DFT results

Within r²SCAN, Rh4Pt4Sb (space group I4/mmm) is found to have a reflectance (λ = 450 nm) of 66 %, a reflectance (λ = 550 nm) of 67 %, a reflectance (λ = 633 nm) of 69 % and a reflectance (λ = 650 nm) of 69 %.

Within HSE, IrHg2Br8 (space group C2/m) is found to have a computed electronic band gap of 0.86 eV.

TbCe3Na4S8 (space group R-3m) was studied in r²SCAN, where its atomic volume equals 24.4 Å^3/atom.

Within r²SCAN, LiBaSF (space group P4/nmm) is found to have a formation energy relative to the convex hull of 36 meV per atom, an E_coh of 4.63 eV/atom and a theoretical density of 4.07 g/cm^3.